DFT results

bixbyite indium sesquioxide (Ia3̄), (Zn_In–Zn_In) defect complex | hybrid DFT (HSE06) | pairing energy (E_F = E_v + E_g/2, positive if bound): 0.46 eV | pairing energy (n-type limit, E_F = E_c, positive if bound): -0.34 eV | pairing energy (neutral pair from neutral constituents, positive if bound): 1.45 eV
HfO2 (Pca21), Mg on Hf's site next to Sr on Hf's site | PBE0 (remark: the host may rearrange around Mg_Hf–Sr_Hf(0); the host may rearrange around Mg_Hf(0)) | pairing energy ((Mg_Hf–Sr_Hf)[0] from Mg_Hf[0] + Sr_Hf[0], positive if bound): 1.87 eV
monoclinic zirconium oxide (P2₁/c), (Cl_O–Ta_Zr) defect complex | hybrid DFT (HSE06) (remark: the host may rearrange around Cl_O(+3)) | pairing energy (Fermi level at the host's own trapped hole's level, positive if bound): -0.54 eV
β-gallia (C2/m), (S_O–Sn_Ga) defect complex | hybrid DFT (HSE06) | pairing energy (E_F = E_v + E_g/2, positive if bound): -0.18 eV | pairing energy (n-type limit, E_F = E_c, positive if bound): -0.18 eV | pairing energy (neutral pair from neutral constituents, positive if bound): -0.18 eV
quartz (silicon dioxide) (P3₂21), (As_Si–V_O) defect complex | hybrid DFT (HSE06) (remark: the host may rearrange around As_Si–v_O(+2); As_Si–v_O(+2) may not be converged) | pairing energy ((As_Si–V_O)[2+] from As_Si[+] + V_O[+], positive if bound): 1.59 eV
ordered Hf₀.₅Zr₀.₅O₂ (Pc), (Sc_Hf–Si_Hf) defect complex, an ordered alloy | hybrid DFT (HSE06) | pairing energy (E_F = E_v + E_g/2, positive if bound): 0.10 eV | pairing energy (neutral pair from neutral constituents, positive if bound): 0.62 eV
beta-silicon nitride (P6₃/m), (P_Si–Si_N) defect complex | PBE0 (remark: some electrons of P_Si–Si_N(-4) may be the host's own; P_Si–Si_N(-4) may not be converged; P_Si–Si_N can rearrange into a lower defect; the host may rearrange around P_Si–Si_N(-4); some electrons of P_Si(-3) may be the host's own) | pairing energy ((P_Si–Si_N)[4−] from P_Si[3−] + Si_N[−], positive if bound): 2.66 eV
hexagonal lanthanum(III) oxide (P3̄m1), (Sr_La–Hᵢ) defect complex | hybrid DFT (HSE06) (remark: the host may rearrange around Sr_La–H_i(+1)) | pairing energy ((Sr_La–Hᵢ)[+] from Sr_La[0] + Hᵢ[+], positive if bound): 0.38 eV
alpha-aluminium oxide, (Ti_Al–Hᵢ) defect complex | PBE0 | pairing energy ((Ti_Al–Hᵢ)[2+] from Ti_Al[+] + Hᵢ[+], positive if bound): -0.40 eV | pairing energy ((Ti_Al–Hᵢ)[+] from Ti_Al[0] + Hᵢ[+], positive if bound): 0.12 eV | pairing energy ((Ti_Al–Hᵢ)[0] from Ti_Al[0] + Hᵢ[0], positive if bound): 2.00 eV | pairing energy ((Ti_Al–Hᵢ)[−] from Ti_Al[0] + Hᵢ[−], positive if bound): 1.35 eV | pairing energy ((Ti_Al–Hᵢ)[2−] from Ti_Al[−] + Hᵢ[−], positive if bound): 0.45 eV
Si (silicon), (Sn_Si–Fᵢ) defect complex | hybrid DFT (HSE06) | pairing energy (p-type limit, E_F = E_v, positive if bound): -0.12 eV | pairing energy (E_F = E_v + E_g/2, positive if bound): -0.12 eV | pairing energy (n-type limit, E_F = E_c, positive if bound): 0.08 eV | pairing energy (neutral pair from neutral constituents, positive if bound): -0.01 eV
4H-silicon carbide, (F_C–Si_C) defect complex | hybrid DFT (HSE06) | pairing energy (p-type limit, E_F = E_v, positive if bound): -0.06 eV | pairing energy (E_F = E_v + E_g/2, positive if bound): 1.42 eV | pairing energy (n-type limit, E_F = E_c, positive if bound): 1.51 eV | pairing energy (neutral pair from neutral constituents, positive if bound): 1.51 eV
rutile germanium oxide (P4₂/mnm), (As_Ge–V_O) defect complex | PBE0 | pairing energy ((As_Ge–V_O)[3+] from As_Ge[+] + V_O[2+], positive if bound): -0.79 eV | pairing energy ((As_Ge–V_O)[+] from As_Ge[+] + V_O[0], positive if bound): 1.48 eV | pairing energy ((As_Ge–V_O)[−] from As_Ge[−] + V_O[0], positive if bound): 1.43 eV
zinc-blende GaAs (F-43m), B on Ga's site next to a vacancy of Ga | DFT (r2SCAN) (remark: B_Ga–v_Ga can rearrange into a lower defect; v_Ga can rearrange into a lower defect) | pairing energy ((B_Ga–V_Ga)[−] from B_Ga[0] + V_Ga[−], positive if bound): 0.07 eV | pairing energy ((B_Ga–V_Ga)[2−] from B_Ga[0] + V_Ga[2−], positive if bound): 0.08 eV | pairing energy ((B_Ga–V_Ga)[3−] from B_Ga[0] + V_Ga[3−], positive if bound): 0.03 eV
AlN (aluminum nitride), (Ge_Al–Sc_Al) defect complex | PBE0 | pairing energy ((Ge_Al–Sc_Al)[+] from Ge_Al[+] + Sc_Al[0], positive if bound): 0.01 eV | pairing energy ((Ge_Al–Sc_Al)[−] from Ge_Al[−] + Sc_Al[0], positive if bound): 0.33 eV
InGaZnO₄ (IGZO) (P2/m), (F_O–N_O) defect complex, an ordered alloy | hybrid DFT (HSE06) (remark: the host may rearrange around N_O(+2)) | pairing energy ((F_O–N_O)[3+] from F_O[+] + N_O[2+], positive if bound): -0.68 eV